{"formula": "wurtzite OZn", "case": "Zn monovacancy, charge -1, spin 1/2, about Cs symmetry, nucleus: Zn with 4 O at 1.92 to 2.01 Å, 2.01 Å from the atom with the most spin", "xc": "HSE06", "remark": "the isotropic part lacks core polarization", "⁶⁷Zn isotropic hyperfine interaction A_iso [MHz]": -17.7, "⁶⁷Zn anisotropic hyperfine constant b (A∥ = a + 2b) [MHz]": 2.20}